First-principles data

[PBE0-D3(BJ)//ωB97X-D3(BJ)] the gas-phase dissociative ionization e⁻ + Zr(OtBu)3 → Zr(OtBu)2 + OtBu⁺ (rearranged) + 2 e⁻ (remark: not checked against measurements): thermochemical threshold Eth(0 K) = 11.08 eV
[r2SCAN+rVV10] free-standing (111) slab of monoclinic (P21/c) ZrO₂ with 5 cation layers, with 1 HCl taken up on each face per 49 Å² cell (remark: not checked against measurements; sensitive to the arrangement of H; the k-mesh can miss a band edge): mean electron affinity χ of the two faces, referenced to the bulk conduction band minimum = 3.92 eV
[HSE06 on r2SCAN geometries] non-crystalline In-Ga oxide of metal composition In:Ga = 1:5, O atom (bonded to 1 In and 2 Ga at 1.84 to 2.15 Å), defect-free, quenched sample 2 (remark: such values missed their lab check; a learned potential made the glass): ¹⁷O C_Q = 4.79 MHz
[DFT-HSE06] 4H-silicon carbide, Fe at the Si position (Fe_Si), 4H polytype, charge -1, spin 5/2, on the hexagonal site of Si, about C3v symmetry, nucleus: C with 4 Si at 1.88 to 1.89 Å, 4.76 Å from the atom with the most spin, mean of 3 alike: principal ¹³C hyperfine coupling constant of smallest magnitude = 1.51 MHz, ¹³C hyperfine principal value A2 (intermediate in magnitude) = 1.54 MHz, largest-magnitude principal component of the carbon-13 HFC tensor = 2.79 MHz, core-polarization contribution to the ¹³C isotropic hyperfine coupling constant = -0.25 MHz
[HSE06 (relaxed in HSE06)] interstitial O in non-crystalline InGaZnO₄, at a site where it rests at charge 0 as a peroxide ion, with O bonded to Ga at 1.94 Å, Ga at 2.32 Å, and O bonded to Ga at 1.89 Å, Zn at 2.27 Å, Zn at 2.36 Å (remark: a learned potential made the glass; not checked against measurements, and a related check on crystals missed; the RPA puts such levels lower in energy; one site in one model): E_CBM - E(0/2-) = 1.15 eV
[RPBE//r2SCAN+rVV10] low-cristobalite SiO₂(101) carrying 4.9 single (Q³) SiOH groups per 100 Å², reaction O-H* + InCl3 → O-InCl2* + HCl (first ligand exchange), 1.63 nm² cell (remark: r2SCAN+rVV10 missed its lab check on barriers): activation energy Ea measured from the adsorbed state = 0.99 eV, E(TS) − E(separated reactants) = 0.49 eV, transition-state energy relative to the adsorbed products = 0.12 eV, overall kinetic barrier (largest E_later − E_earlier over all pairs of states, counting desorption) = 0.99 eV
[ωB97M-V//ωB97X-D3(BJ)] electron-impact ion-pair formation of Sn⁺ and I⁻ from gas-phase SnI (remark: not checked against measurements): thermochemical threshold Eth(0 K) = 6.78 eV
[HSE06 + Boltzmann transport with a constant mean free path] YRe₄Si₂ [P4₂/mnm], r2SCAN structure (remark: the same calculation in r2SCAN missed its lab check; so anisotropic that a polycrystal's value can lie far from the mean): low-field ordinary Hall constant at 295 K for a field applied along the a direction (positive if hole-like) = 1.35 ×10⁻¹⁰ m³/C, RH (ordinary, B → 0, B ∥ c, T = 295 K, negative if electron-like) = 0.262 ×10⁻¹⁰ m³/C, low-field ordinary Hall constant at 295 K, averaged over field directions (positive if hole-like) = 0.985 ×10⁻¹⁰ m³/C
[optB88-vdW//rev-vdW-DF2] reaction Ti(CH3CH(CH3)O)N* → Ti(CH3CH(CH3)O)* + N* on N/Ti-terminated TiN(100) (remark: the same calculation in rev-vdW-DF2 missed its lab check): barrier height from the adsorbed reactant to the transition state = 3.38 eV
[ωB97M-V//r2SCAN+rVV10] trisilylamine adsorbed on fluorinated wurtzite ZnO(10-10), with 11.9 F per nm², coverage 0.75 per nm², intact (remark: not checked against measurements; the surface is metastable, as it has a lower form; a bond of the surface opens): E_slab+ads − E_slab − E_ads,free = -0.99 eV
[DD-PBE0 on r2SCAN+rVV10 geometries] rutile-type TiO₂ with 1 Zr substituted for Ti per 8 formula units, (101) film clamped to the lattice of RuO2, space group P-1 (remark: not checked against measurements; for one orientation of the dopants): theoretical bandgap energy = 3.20 eV
[DFT-r2SCAN] body-centered cubic tantalum, substitutional Mo impurity (Mo_Ta) (remark: the same calculation in PBEsol missed its lab check): isotropic elastic dipole (positive for lattice expansion) = -3.4 eV
[PBE0-D3(BJ)/SMD//B3LYP-D4] H₃PO₄-assisted hydrolysis of the Si–O bond in the SiO₂ cluster model SiF₃-OSi(OH)₃ in aqueous solution, 3 further explicit waters, etchant at 1 mol/L, an alternative to the lowest path found, associative path (remark: this method missed its lab check; rough, as a constrained structure stands in for a saddle): Gibbs energy of activation at 25 °C taken as the largest increase from the reactants or any preceding minimum = 44.3 kJ mol⁻¹
[r2SCAN+rVV10] Si₃₂P₄O₇₄ supercell representing PSG with Si/P = 8, one He atom, at one cell's lowest site, centred 3.04 Å from the nearest atom of the undisturbed glass, closest contact He to O 3.08 Å (remark: not checked against measurements; the glass is a bond-switching model): E_sol (vs. free gas, < 0 if bound) = -0.05 eV, zero-point correction to the dissolution energy = 0.01 eV
[r2SCAN+rVV10] amorphous Si2N2O with 1.7 NH2, 3.4 OH and 3.4 NH per nm², reaction N-H* + HfCl4 → N-HfCl3* + HCl, 1.18 nm² cell (remark: not checked against measurements; its edge-sharing tetrahedra may be unusually reactive; one patch of a glass that a learned potential made; the slab has a lower form): ΔEr for forming the adsorbed products from the non-interacting reactants = -0.56 eV, reaction energy including product desorption, relative to the separated reactants = -0.15 eV, gaseous product desorption energy = 0.42 eV
[RPBE//rev-vdW-DF2] SiClN(CH₃)₂ adsorbate on (021)-oriented C49 TiSi₂ terminated by its Si plane (lattice constants a < c < b) (remark: the same calculation in rev-vdW-DF2 missed its lab check): formation energy relative to CH₄(g), NH₃(g), SiH₄(g), HCl(g) and H₂(g) = 1.11 eV
[DFT-HSE06] w-aluminum nitride, Mg at the Al position neighboring Si at the Al position (Mg_Al–Si_Al), in its lowest form at each charge (remark: not checked against measurements): algebraically smallest eigenvalue of Pij, the elastic dipole tensor, in the +1 charge state with EF at the valence-band edge (positive if the crystal expands) = 0.5 eV, middle principal elastic dipole moment at charge +1, Fermi level at VBM (sign convention: positive expands the crystal) = 1.9 eV, P_max(q = +1, EF = E_VBM), largest eigenvalue of the elastic dipole tensor (positive = expansion) = 4.2 eV
[DFT-PBEsol] monoclinic hafnium oxide, Li interstitial (Liᵢ), charge +1: d(Li–Hf) for the 2nd closest Hf atom = 2.57 Å, bond-stretching force constant between lithium and its 2nd closest hafnium atom = 4.4 eV/Å²
[DFT-r2SCAN] Ru₂Al₃ [I4/mmm], V_Ru-V_Al divacancy (remark: this method missed its lab check on diffusion in compounds; uses lower magnetic states in which it wasn't relaxed): basal-plane migration energy = 1.81 eV, Q⊥c (formation plus migration), stoichiometric crystal at 300 °C = 5.44 eV, diffusion barrier within the basal plane with the lowest metastable state along the pathway as the energy zero = 1.53 eV
[DFT-r2SCAN] lanthanum- and cerium-doped Pca2_1 ZrO₂ with the two dopants on 12.5% and 6.25% of the cation sites respectively and 3.12% of the O sites vacant for charge compensation, stress-free, one quasi-random Zr26La4Ce2O62 cell (remark: not checked against measurements; the polar phase is strongly distorted): tr(ε∞)/3 = 5.06
[transition-state theory on rev-vdW-DF2//r2SCAN+rVV10] Pt (111), bare, reaction BuPO3H2 → C4H10O3P* + H* (by C-H scission; BuPO3H2 = butylphosphonic acid), 1.07 nm² cell, gas at 10 Pa (remark: this method missed its lab check on sticking probabilities; assumes that the H is carried off; its electronic state is in doubt; with estimated vibrations): log10(r_net / s⁻¹) per site at 150 °C, competing reactions neglected = 1.8, log10(r_net / s⁻¹) per site at 250 °C, competing reactions neglected = 1.2, log10(r_net / s⁻¹) per site at 350 °C, competing reactions neglected = 0.6, log10(r_net / s⁻¹) per site at 450 °C, competing reactions neglected = 0.2
[ωB97M-V//ωB97X-D3(BJ)] gas-phase dissociative ionization e⁻ + Y(OMe) → Y⁺ + OCH3 + 2 e⁻ (remark: not checked against measurements; a ground state's spin is unsure; spin-contaminated): thermochemical threshold Eth(0 K) = 11.23 eV
[r2SCAN+rVV10] 2H-WS2 [P63/mmc], Co on W's site (remark: this charge state isn't settled): nearest-neighbor Co-S distance (charge state +1) = 2.25 Å, magnitude of the Co displacement from its lattice site for defect charge +1 = 0.24 Å, nearest-neighbor Co-S distance (charge state 0) = 2.25 Å, magnitude of the Co displacement from its lattice site for defect charge 0 = 0.23 Å, nearest-neighbor Co-S distance (charge state -1) = 2.18 Å, magnitude of the Co displacement from its lattice site for defect charge -1 = 0.56 Å
[DFT-r2SCAN] Sn-doped InGaZnO₄ (R3m, 25% of In sites substituted, 3.1×10²¹ cm⁻³), crystal with Ga and Zn in separate layers, periodic array of neutral dopants, at the undoped r2SCAN lattice, no spin-orbit coupling (remark: the same calculation in HSE06 missed its lab check; the Fermi level is uncertain): EF − E_VBM = 3.436 eV, upward shift of the absorption onset energy = 1.691 eV
[PBE0-D3(BJ)//ωB97X-D3(BJ)] the gas-phase protolysis SiH3N(CH3)2 + N2H4 → SiH3NHNH2 + HN(CH3)2 (remark: the same calculation in ωB97M-V missed its lab check on activation energies): H(TS) − H(separated reactants) at 298 K on the singlet (S = 0) surface = 80.5 kJ mol⁻¹
[rev-vdW-DF2] SiI₃CH₂CHCH₂ adsorbed on the Co/Si termination of CoSi(100): smallest bond length between C of the adsorbate and Co of the surface = 2.03 Å, smallest bond length between I of the adsorbate and Co of the surface = 2.58 Å, r_max(C–C), adsorbate-internal bonds = 1.53 Å, r(C–Si) within the adsorbate = 1.90 Å, maximum Si-I bond length within the adsorbate = 2.54 Å
[r2SCAN+rVV10] amorphous Si₃N₄ film surface with NH₂ and NH site densities of 4.3 and 4.3 nm⁻², respectively, tricarbonyl(trimethylenemethane)ruthenium adsorbed, 1.16 nm² cell (remark: not checked against measurements; one patch of a glass that a learned potential made; the slab has a lower form): molecular adsorption energy, E(surface + molecule) − E(surface) − E(molecule) = -0.68 eV
[r2SCAN+rVV10 on rescaled r2SCAN geometries] dinickel silicide [Pnma], H at a vacancy trap on the Ni sublattice, the lowest of the inequivalent Ni sites, H next to 2 Ni and 1 Si, including the vacancy's formation, H taken from H2 gas, removed Ni referred to the pure element (remark: not checked against measurements): solution energy without ZPE correction = 1.81 eV, E_sol incl. r2SCAN ZPE = 1.86 eV
[B2GP-PLYP-D3(BJ)//ωB97X-D3(BJ)] ion-pair production in the gas phase (e + SiFClBr → SiClBr⁺ + F⁻ + e) (remark: not checked against measurements): thermochemical threshold Eth(0 K) = 10.60 eV
[r2SCAN+rVV10] clean Si0.75Ge0.25(001)-2×1, strained to the lattice of Si (−1.0%), reaction SiH4(g) → SiH3* + H* (dissociative adsorption) at the two atoms of one dimer (bare Si and bare Si), 2.36 nm² cell (remark: one random arrangement of the alloy): zero-point energy correction to the activation energy from the adsorbed state = -0.02 eV, change in the transition-state energy on including ZPE, versus separated reactants = 0.02 eV, zero-point vibrational energy (ZPVE) correction to the adsorption energy of the reactant before it reacts = 0.04 eV, ZPE contribution to the overall reaction energy, from the separated reactants to the product = 0.06 eV
[scalar-relativistic r2SCAN] an isolated pair of neutral Te atoms, lowest electronic state found, relative to the separate atoms (remark: not checked against measurements): two-body interaction energy at 1.4 Å separation = 62.24 eV, two-body interaction energy at 1.5 Å separation = 42.02 eV, two-body interaction energy at 1.6 Å separation = 27.85 eV, two-body interaction energy at 1.8 Å separation = 10.72 eV, two-body interaction energy at 2 Å separation = 2.325 eV, two-body interaction energy at 2.2 Å separation = -1.472 eV
[DFT-r2SCAN] fcc Cu(111) / 1 atomic plane of rock-salt TiN(001) / fcc Cu(111) junction, listed from the bottom up, matched at 5:3:5 surface cells, strained by up to 2.3%, each crystal's close-packed rows turned from the last one's by 14° then 14°, the two leads aligned (remark: an idealized interface): interlayer spacing between the lower Cu and the TiN = 2.35 Å, d_min(Cu-N) between the bottom Cu and the TiN = 2.15 Å, d_min(Cu-Ti) between the bottom Cu and the TiN = 2.50 Å